Calculated properties

* Ag2CeN2 (P-3m1), +2.4% biaxial strain in the (0001) plane: r²SCAN-L atomic volume 15.5 Å^3/atom
* Ge2 Te5 (No. 12): r2SCAN crystallographic density D_x 5.582 g cm⁻³, avg. NN distance r_NN 2.742 Å, a-axis lattice constant 14.03 Å, b-axis length 4.171 Å, unit-cell parameter c 9.872 Å, angle between the a and c axes of the conventional cell 126.2 °
* VAu2 (Cmcm), +2.4% biaxial strain in the (010) plane: r2SCAN magnetization M 0.00 μB/atom
* BaEu4Y4 (I4/mmm): PBEsol enthalpy of formation 0.10 eV atom⁻¹